{"formula": "KIBr₂", "sg": "P6₃/mmc", "xc": "r²SCAN", "static dielectric constant": 5.8}
{"formula": "CdS (cadmium sulfide)", "sg": "R3m", "xc": "r²SCAN", "static dielectric constant": 8.9, "experimental value": "CdS (P63mc): static permittivity 9.5 (single crystal, surface-wave substrate)"}